{"formula": "a-Ga-Zn-O (cation ratio Ga:Zn = 1:2)", "case": "Zn atom (neighbours O at 1.94, 1.95, 1.98 and 2.17 Å; nearest metal Ga at 3.01 Å; 5.29 Å from the defect) at an O vacancy holding one H (charge 0; as H on metal; the missing O was bonded to 2 Ga and 1 Zn; nearest metals Zn at 1.9 Å, Ga at 2.0 Å, Ga at 2.0 Å, Zn at 2.5 Å and Ga at 3.3 Å)", "xc": "HSE06 on r2SCAN geometries", "remark": "not checked against measurements; a learned potential made the glass; it may ionize in a larger cell; the isotropic part lacks core polarization; this form is never the stable one in HSE06", "contact hyperfine coupling to the Zn-67 nucleus [MHz]": 27.6, "principal ⁶⁷Zn hyperfine coupling constant of smallest magnitude [MHz]": 26.6, "principal value of A(⁶⁷Zn) with the second-largest magnitude [MHz]": 27.1, "⁶⁷Zn hyperfine coupling A_zz (largest-magnitude principal value) [MHz]": 29.1}
{"formula": "c-[C(CH2CH3)(O)CCCHCH]* → CH3CH2C(C)(O)CHCHC* on Rh(211)", "xc": "RPBE//rev-vdW-DF2", "forward barrier E_a,fwd, referenced to the adsorbed reactant [eV]": 0.60}